{"formula": "Na4Cl3F", "sg": "Pm-3m, no. 221", "xc": "WC", "remark": "doubtful: it includes the strain energy of another functional's geometry", "E_mix (ref. NaCl and NaF, both Fm-3m) [meV/atom]": 78.98}